Computed values

Ni$_{4}$InSn$_{2}$Sb (I4/mmm) / LDA / density of states within about 0.2 eV of the Fermi level: 0.628 states/eV per atom
Ba$_{2}$PdNiSb$_{2}$ (P-6m2), (0001)-plane biaxial strain: +2.4% / LDA / density of states within about 0.2 eV of the Fermi level: 1.033 states/eV per atom / spin polarisation near the Fermi level: -13.10 % / largest spin moment on one atom: 0.234 μB
W2PtAl3 (R-3m) / r2SCAN+SOC / density of states within about 0.2 eV of the Fermi level: 0.493 states/eV per atom
MnCr4Ir4 (Imm2) / r²SCAN (remark: not the ground state; doubtful) / density of states within about 0.2 eV of the Fermi level: 0.915 states/eV per atom / spin polarisation near the Fermi level: 24.92 % / largest spin moment on one atom: 3.693 μB
CrW$_{3}$C$_{2}$N$_{2}$ (P3m1) / vdW-DF-cx+SOC / density of states within about 0.2 eV of the Fermi level: 0.350 states/eV per atom
In$_{2}$Ga$_{2}$NSb$_{3}$ (P3m1) / PBEsol / density of states within about 0.2 eV of the Fermi level: 0.318 states/eV per atom
Pb$_{4}$Rh$_{2}$Au$_{2}$CN (I4/mmm) / PBEsol (remark: doubtful) / density of states within about 0.2 eV of the Fermi level: 0.438 states/eV per atom
Nb$_{3}$Co$_{2}$PtSi$_{3}$ (P3m1) / r²SCAN / density of states within about 0.2 eV of the Fermi level: 0.372 states/eV per atom / spin polarisation near the Fermi level: 93.72 % / largest spin moment on one atom: 0.930 μB
Nb2CrMo (P4/mmm) / HSE06 / density of states within about 0.2 eV of the Fermi level: 0.641 states/eV per atom / mean Fermi velocity: 7.069 10⁵ m/s
Ta$_{5}$Ru (C2/m), (001)-plane biaxial strain: -0.5% / PBEsol / density of states within about 0.2 eV of the Fermi level: 0.681 states/eV per atom / energy relative to the unstrained cell: 0.999 meV/atom / mean in-plane stress, positive in tension: -1.823 GPa
ZrNbSi$_{2}$Sb$_{2}$ (P4mm) / PBEsol / density of states within about 0.2 eV of the Fermi level: 0.275 states/eV per atom / shear modulus (Hill average): 98.28 GPa / Young's modulus (Hill average): 236.0 GPa / elastic constant C11: 224.7 GPa / elastic constant C12: 79.55 GPa / elastic constant C13: 83.48 GPa
NiAs-type PdTe, shear strain of +1.12% between the [1-100] and [0001] directions / PBEsol / density of states within about 0.2 eV of the Fermi level: 0.494 states/eV per atom / mean Fermi velocity: 6.045 10⁵ m/s / energy relative to the unstrained cell: 0.171 meV/atom / shear stress: 0.236 GPa
Pb2TeSe6 (P-31m) / HSE06+D3(BJ) / density of states within about 0.2 eV of the Fermi level: 0.432 states/eV per atom
LuCu$_{2}$Si (Cmcm), using the YCu$_{2}$Si cell parameters / PBEsol / density of states within about 0.2 eV of the Fermi level: 0.427 states/eV per atom
TmMn$_{2}$Sn$_{2}$ (I4/mmm), using the TmMn$_{2}$Ge$_{2}$ cell parameters / r²SCAN / density of states within about 0.2 eV of the Fermi level: 0.996 states/eV per atom / spin polarisation near the Fermi level: -48.29 % / largest spin moment on one atom: 3.462 μB
Ni$_{2}$InBi$_{3}$ (Amm2), using the Ag$_{2}$InBi$_{3}$ cell parameters / r²SCAN / density of states within about 0.2 eV of the Fermi level: 0.748 states/eV per atom
Co3N (P6322), -0.8% biaxial strain in the (10-10) plane / r²SCAN / density of states within about 0.2 eV of the Fermi level: 0.923 states/eV per atom / spin polarisation near the Fermi level: -66.32 % / largest spin moment on one atom: 1.312 μB
YMnCoGe$_{2}$ (I-4m2) / r²SCAN / density of states within about 0.2 eV of the Fermi level: 0.558 states/eV per atom / spin polarisation near the Fermi level: 63.09 % / largest spin moment on one atom: 3.118 μB
monoclinic TaTe$_{2}$ (C2/m), P = 1.5 GPa / BEEF-vdW / density of states within about 0.2 eV of the Fermi level: 0.375 states/eV per atom
Zr2CoNi3Ge3 (Amm2), -1% biaxial strain in the (001) plane / OFR2 / density of states within about 0.2 eV of the Fermi level: 0.633 states/eV per atom
CaPdPtGe2 (I-4m2) / r²SCAN / density of states within about 0.2 eV of the Fermi level: 0.499 states/eV per atom
FePt2Pd6 (C2/m), +3% shear strain between [001] and [010] / vdW-DF2 / density of states within about 0.2 eV of the Fermi level: 1.085 states/eV per atom / spin polarisation near the Fermi level: -11.57 % / largest spin moment on one atom: 3.149 μB
MoPt$_{2}$ (Immm), (010)-plane biaxial strain: -1% / PBEsol / density of states within about 0.2 eV of the Fermi level: 0.591 states/eV per atom / mean Fermi velocity: 5.569 10⁵ m/s / energy relative to the unstrained cell: 4.321 meV/atom / mean in-plane stress, positive in tension: -4.850 GPa
PtCuGaZn (F-43m) / HSE06 / density of states within about 0.2 eV of the Fermi level: 0.230 states/eV per atom / mean Fermi velocity: 13.72 10⁵ m/s / shear modulus (Hill average): 27.98 GPa / Young's modulus (Hill average): 79.09 GPa / elastic constant C11: 157.4 GPa / elastic constant C12: 149.8 GPa